| Formula | Space group | Theory | Mean electron effective mass [electron masses] |
|---|---|---|---|
| Ca2TeCl2 | P-3m1 | LDA | 0.51 |
| ZnGe4O9 | #5 | HISS | 0.35 |